With PBEsol ΔSCF on r2SCAN+rVV10 geometries, we obtain for a surface O atom (bonded to Si, and to Zn of the adsorbate; 0.5 Å below the adsorbate-free surface's top heavy atom; one of 2 alike) beside the adsorbed product of the step O-H* + O-ZnMe* → (O)2Zn* + CH4 (earlier: ZnMe2 binds at O-H and loses Me as CH4) on amorphous SiO2 with a surface OH density of 4.1 nm⁻² (adsorbed at an areal density of 0.69/nm²) (remark: its lab check passed, but had no case like this; one small patch, and a learned potential made the glass; the surface is metastable, as it has a lower form; the product may have lower forms) an O 1s core-level binding energy (CLBE, from the surface's pre-adsorption vacuum level, aligned to one measured peak) of 536.97 eV and an O 1s binding energy shift relative to the substrate peak of -1.20 eV.
Calculations on an O atom (bonded to H and C, and to Hf of the surface; donating an H bond to O) of intact adsorbed hexafluoroacetylacetone (enol) on clean m-HfO2(001) (adsorbed at an areal density of 0.95/nm²) with PBEsol ΔSCF on r2SCAN+rVV10 geometries (remark: its lab check passed, but had no case like this; the surface is metastable, as it has a lower form; at best metastable, as a reacted form is lower; a bond of the surface opens) yield an O 1s core-level binding energy (CLBE, from the surface's pre-adsorption vacuum level, aligned to one measured peak) of 538.45 eV and an O 1s binding energy shift relative to the substrate peak of 2.26 eV.